First-principles data

Formula & Space group & Method & Remark & Highest optical phonon frequency at Γ [cm^-1] \\
\hline
Ca2La2MgTi3O12 & P1 & hybrid DFT (HSE06) & without LO-TO splitting & 791 \\
MgZn7O8 & P3m1 & r2SCAN+rVV10 & without LO-TO splitting & 563 \\
Hf3SnO8 & P2 & r2SCANh & without LO-TO splitting & 785 \\
Ca2FeO3Br & P4/nmm & DFT (r2SCAN) & without LO-TO splitting & 693 \\